DFT results

Crystal, Symmetry, Method, Result, experiment
tetragonal CsPb2Br5, -, r2SCAN+rVV10, ρ 5.88 g/cm^3; ΔE vs. competing phases -17 meV per atom; atomisation energy per atom 3.14 eV per atom, -
Si2H6S, Pnn2, r2SCAN+D4, ρ 1.27 g/cm^3, -
ferric fluoride, "I4/mcm, #140", r2SCAN+U, ρ 3.38 g/cm^3; ΔE vs. competing phases 6 meV per atom, FeF3 (hexagonal): density 3.52 g/cm³
CsLuOF2, P4/mmm, DFT (PBE), ρ 6.70 g/cm^3; ΔE vs. competing phases 164 meV per atom; atomisation energy per atom 5.25 eV per atom, -
Tl3PbF5, "P4/nmm, #129", r2SCAN+rVV10, ρ 8.26 g/cm^3; ΔE vs. competing phases 45 meV per atom; atomisation energy per atom 3.70 eV per atom, -
Nb3I7, "P-1, #2", r2SCAN+D4, ρ 5.62 g/cm^3; ΔE vs. competing phases 47 meV per atom, -
CaNbF6, "Fm-3m, #225", DFT (r2SCAN), ρ 2.70 g/cm^3; atomisation energy per atom 5.34 eV per atom, -
GdScBi, "I4/mmm, #139", DFT (r2SCAN), ρ 8.18 g/cm^3; ΔE vs. competing phases -40 meV per atom; atomisation energy per atom 4.23 eV per atom; DOS at the Fermi level 0.42 per eV per atom, -
Hg2BrCl, "I4mm, #107", r2SCAN+rVV10, ρ 7.55 g/cm^3; ΔE vs. competing phases 3 meV per atom; atomisation energy per atom 1.68 eV per atom, -
molybdenum(IV) telluride, "P21/m, #11", r2SCAN+rVV10, ρ 7.46 g/cm^3; ΔE vs. competing phases 15 meV per atom; atomisation energy per atom 3.96 eV per atom; DOS at the Fermi level 0.21 per eV per atom, "density 7.67 g/cm³ (β, monoclinic); MoTe2 (P63/mmc): cohesive energy 4.05 eV per atom (heats of formation)"
ZnWTeO6, P21212, DFT (r2SCAN), ρ 6.62 g/cm^3; ΔE vs. competing phases 46 meV per atom; atomisation energy per atom 4.93 eV per atom, -
MnAlVO4, "Imma, #74", r2SCAN+U, ρ 4.46 g/cm^3, -